At the r2SCAN level, an O atom (bonded to 1 In and 2 Zn; 3.31 Å from the defect) at an O vacancy (charge +2; the missing O was bonded to 1 In and 3 Zn; nearest metals Zn at 2.0 Å, Zn at 2.2 Å, Zn at 2.5 Å, In at 2.6 Å and Zn at 3.4 Å) in amorphous indium-zinc oxide (1:1 In:Zn) (remark: such values missed their lab check; a learned potential made the glass) shows a ¹⁷O quadrupole coupling C_Q (eQV_zz/h) of 5.02 MHz and an EFG asymmetry parameter η of 0.61. At the HSE06 level, K on Si's site in GeSi3 (P-4m2) (an ordered alloy, on the 2g site with 2 Si + 2 Ge neighbours at a mean 2.38 Å) (remark: may be too deep; a charge may not be stable; this method missed its lab check) shows a (0/-2) charge transition level above the VBM of 0.89 eV and a (0/-2) charge transition level below the CBM of 0.03 eV. At the r²SCAN + SOC level, AgCd (Pm-3m) (remark: not checked against measurements; the lattice has imaginary phonons at 295 K in one or more functionals) shows a spin-summed Fermi surface area of 33.6 Å⁻², an average carrier speed at the Fermi level of 16.0 ×10⁵ m/s and a g(E_F), electronic density of states per atom at the Fermi level of 0.247 states/(eV atom). According to ωB97M-V/SMD//B3LYP-D4, aqueous-phase Si–H hydrolysis by H2O in the SiH(SiH3)2-H cluster model of Si (2 further explicit waters, in pure water, direct path with no adduct) (remark: this method missed its lab check) has a free energy of the pre-reaction complex with respect to the isolated reactants at 25 °C of 25.9 kJ/mol, a G(TS) − ΣG(isolated reactants) at 25 °C for Si–O formation and Si–H scission with transfer of 3 H of 145.8 kJ/mol and a ΔG(separated reactants → product complex) at 25 °C of -26.4 kJ/mol. According to PBEsol, an ordered substitutional alloy with Sn occupying 1/8 of the Si sites in silicon (Fd-3m) (neutral Si7Sn cell of symmetry P-43m, in shear on (111) along [11-2], other stresses relaxed) (remark: not checked against measurements; earlier instabilities weren't tested) has an ideal shear strength τ_max (first peak of true stress vs. strain) of 5.34 GPa, a shear strain (engineering) at peak stress of 26.4 % and a relative change in ideal shear strength τ_max vs. the pure host of -20.3 %. At the PBEsol level, Ca substituting for Hf in baddeleyite-type hafnia (charge -2) shows a d(Ca–O) to the closest O atom of 2.18 Å, a bond-stretching force constant k between Ca and its nearest O neighbor of 5.2 eV/Å², a Ca–O distance to the 2nd nearest O atom of 2.19 Å, a k_stretch(Ca–O) for the 2nd closest O atom to Ca of 4.7 eV/Å², a 3rd shortest Ca–O interatomic distance of 2.25 Å and a k_stretch(Ca–O) for the 3rd nearest O of 3.8 eV/Å². According to ωB97X-D3(BJ), the gas-phase protolysis TaCl5 + HN(CH3)2 → Ta(N(CH3)2)Cl4 + HCl has an entropy of the singlet transition state relative to the separated reactants at 298 K and 1 bar of -166.1 J/(mol K) and a ΔZPVE from the separated reactants to the singlet TS of -8.4 kJ/mol. At the r²SCAN+rVV10 level, Mo_4 on the α-cristobalite SiO2(101) surface, surface Cl concentration 4.9 nm⁻² (lowest flat-lying form) (remark: the flat form may be barely stable, or a saddle) shows a shortest Mo-Mo distance in the cluster of 2.06 Å, a min. distance to a surface chlorine atom of 2.78 Å, a net atomic charge summed over the cluster, Bader method of 0.14 e, a m_s of the cluster (Hirshfeld, net) of 0.0 μ_B and a cluster–substrate binding energy excluding the relaxation of the detached cluster (positive = bound) of 0.77 eV. According to ωB97M-V//ωB97X-D3(BJ), the gas-phase dissociation Rh(Me-amd)(C2H4)2⁺ → Rh(Me-amd)(C2H4) + C2H4⁺ (Me-amd: N,N'-dimethylacetamidinato) (remark: not checked against measurements) has a 0 K dissociation energy of 5.09 eV. At the r²SCAN with a full core hole level, an O atom (neighbours Zn at 1.99 Å (which has 4 O), In at 2.20 Å (5 O), In at 2.21 Å (6 O), In at 2.28 Å (6 O)) in amorphous In-Ga-Zn oxide (In:Ga:Zn = 4:2:3) (defect-free, quenched sample 4, 1 eV broadening, energy scale calibrated to ZnO's measured peak) (remark: such values missed their lab check; a learned potential made the glass) shows a leading-edge position of the O K-edge XAS at σ_abs = 0.25 Mb of 531.42 eV, an absorption-weighted mean photon energy ⟨E⟩ at the O K edge from 528 to 548 eV of 538.21 eV, a 1st peak energy in O K-XANES (of 4 peaks) of 532.8 eV, an O K-edge absorption peak energy (2nd of 4 peaks) of 535.2 eV, a hν at O K-edge XAS peak 3 of 4 of 537.4 eV and an O K-edge NEXAFS peak position (4th of 4) of 540.0 eV. At the r²SCAN ΔSCF level, F substituting for O in rutile titania (charge +1, atom: O with 3 Ti at 1.82 to 2.02 Å, 3.9 Å from the defect) (remark: such values missed their lab check) shows an O 1s core-electron binding energy shift (ΔCEBE) relative to the pristine lattice of 0.31 eV, an O 1s BE shift due to initial-state effects, relative to the perfect lattice of 0.23 eV and a final-state relaxation contribution to the O 1s BE shift from the perfect-lattice value of 0.08 eV. At the a collision-limit estimate on ωB97M(2)//PBE0-D3(BJ) level, the gas-phase reaction Hf(NMe2)3 → Hf(NMe2)2 + NMe2 (remark: not checked against measurements) shows an upper limit of log10 k∞ (k∞ in s⁻¹) at 200 °C of -20.6, an upper limit of log10 k∞ (k∞ in s⁻¹) at 300 °C of -13.7 and an upper limit of log10 k∞ (k∞ in s⁻¹) at 400 °C of -8.8.